Computed values

- Zr-Ti-Al compound ZrTiAl in P63/mmc: r2SCAN meta-GGA modulus of elasticity in shear 68 GPa, Young's modulus E 170 GPa
- strontium zinc oxide Sr3ZnO in Pm-3m: r2SCAN meta-GGA formation enthalpy -1.20 eV per atom
- AgInSeS in I212121, neutral indium vacancy (V_In), In-rich regime: r2SCAN+rVV10 defect formation energy 3.99 eV
- Tl2MgSiTe4 in I-42m: r2SCAN meta-GGA crystal density 6.22 g/cm³, decomposition energy (negative if stable) -9 meV/atom, energy of cohesion 2.94 eV per atom
- La-Ni-Ga compound La3Ni4Ga2 in C2/m: r2SCAN+rVV10 formation enthalpy -0.48 eV per atom
- yttrium carbide Y4C5 in Pbam: r2SCAN, harmonic min ω_opt(Γ) (r2SCAN, < 0 if imaginary) -145 cm⁻¹, largest vibrational wavenumber at the Brillouin-zone centre (r2SCAN, LO shift omitted) 1475 cm⁻¹, r2SCAN frequency of the softest cell-doubling mode (imaginary shown as negative) -148 cm⁻¹, frequency of the most unstable phonon mode from r2SCAN (negative, or 0 if all modes are stable) -148 cm⁻¹, ω_max (r2SCAN) 1475 cm⁻¹
- ordered YSe0.25S0.75 in P63/mmc: r2SCAN meta-GGA modulus of elasticity in shear 48 GPa, Young's modulus E 124 GPa
- zirconium sulfide Zr3S in Cmcm, (0 1 0) surface: the study of adsorption in HSE06+D4 (starting from r2SCAN's structures) H adsorption energy (HSE06+D4) -1.43 eV
- rhodium tin antimonide Rh2SnSb in Pmc21, (1 1 0) surface: RPBE (remark: on (110), C next to Rh, O to Rh and Sn) RPBE activation energy for CO2 dissociation from the gas phase 1.65 eV, E_TS for CO2 dissociation in RPBE 1.65 eV, DFT-RPBE energy of side-by-side CO2 dissociation products 1.54 eV
- Tb-Ni-Zn compound TbNiZn in P-62m, (10-10) surface, nonmagnetic calculation: r2SCAN meta-GGA surface formation energy 1.41 J/m^2
- Ag2HgSiSeS3 in Cm, (010) surface: the study of adsorption in HSE06+D4 (starting from r2SCAN's structures) HSE06-D4 adsorption energy of CO -0.47 eV
- NiAuIn in P63/mmc, (10-12) surface: r2SCAN meta-GGA (remark: on (10−12), next to Ni) r2SCAN activation energy for H2O dissociation from the gas phase 0.43 eV, r2SCAN H2O* dissociation barrier 0.95 eV, r2SCAN transition-state energy for H2O dissociation 0.434 eV
- MnCrO3(SeO3) in P21: r2SCAN+U+rVV10 largest atomic magnetic moment 4.15 μ_B, saturation magnetic polarisation J_s 0.00 T, FM stabilisation energy against the most favourable competing order -9 meV per magnetic atom
- ordered ZnSiSb0.5As1.5 in C2: HSE06 hybrid DFT calculated minimum vertical gap between the valence and conduction bands 1.38 eV, calculated band gap in the presence of spin-orbit coupling 1.28 eV
- zinc manganese oxide Zn3Mn9O16 in P-4m2: r2SCAN meta-GGA calculated energy gap 1.11 eV
- V5Ge in Cmmm: DFT-LDA modulus of elasticity in shear 67 GPa, Young's modulus E 183 GPa
- Ta-Al compound Ta3Al in Cmcm, (0 0 1) surface: r2SCAN meta-GGA (remark: on (001), N next to Ta, H to Al and Ta) E_ads(dissociated NH3, adjacent fragments, r2SCAN) -1.95 eV
- α-Ga4GeO8 in C2/m, Mo on Ge's site: the study of a defect (r2SCAN, against HSE06's band edges) defect formation energy at mid-gap under the most favorable growth conditions -0.35 eV
- Hf-Os compound HfOs in Pm-3m, (2 1 0) surface: r2SCAN meta-GGA surface formation energy 3.10 J/m^2
- indium molybdenum oxide In6MoO12 in R-3: an optimally tuned hybrid (PBE-based, with a spin-orbit correction) calculated difference between the minimum direct gap and the fundamental gap with the optimally tuned hybrid functional 0.05 eV
- platinum tin telluride PtSnTe in P213: r2SCAN meta-GGA calculated energy gap 0.17 eV
- hafnium zirconium nitride Hf5ZrN6 in C2/m, (1 1 1) surface: RPA, on RPBE's structures CO adsorption energy (RPA) -1.89 eV
- BeGeN2 in Pca21: r2SCAN meta-GGA crystal density 4.90 g/cm³, decomposition energy (negative if stable) 107 meV/atom, energy of cohesion 4.97 eV per atom
- Ti3CSe in Cmcm: r2SCAN meta-GGA K_0 154 GPa
- Zn2GeSe4 in I-42m, neutral selenium vacancy (V_Se): r2SCAN+rVV10 total magnetic moment difference (cell with one vacancy minus perfect cell) 0.00 μ_B
- PbPd3P16F48 in I-4m2: HSE06 hybrid DFT calculated energy gap 1.59 eV
- NiTiTeO6 in P42nm: r2SCAN+U K_0 198 GPa
- thallium niobium oxide Tl4Nb4O13 in Pmma, (1 0 0) surface: r2SCAN meta-GGA surface formation energy 0.73 J/m^2
- Zr2MnFe3 in P63/mmc, (10-10) surface: r2SCAN meta-GGA work function φ 3.68 eV
- NaCaMgFeSi4O12 in C2: r2SCAN+U modulus of elasticity in shear 72 GPa, Young's modulus E 179 GPa
- holmium zinc nitride Ho3ZnN in Pnma, neutral nitrogen vacancy (V_N), N-rich regime: r2SCAN meta-GGA defect formation energy 4.65 eV
- HgCd2SeS2 in Imm2, (100) surface, against: water: HSE06, as a correction to r2SCAN+rVV10 IP (HSE06) 6.31 eV, depth of the HSE06 conduction band minimum below the vacuum level 5.10 eV